Simulation summary

Cd₂HgMg₃S₆ [C2/m] | DFT-r2SCAN (remark: doubtful: it includes the strain energy of another functional's geometry) | mixing enthalpy with respect to R-3m MgHgS₂ and R-3m MgCdS₂ -1.883 meV/atom